Calculated properties

crystal & symmetry & case & theory & surface energy γ [J m⁻²] \\
\hline
Ta₁₉Pt₃Zn₈ & Cm & (1 1 0) facet & r2SCAN & 2.2 \\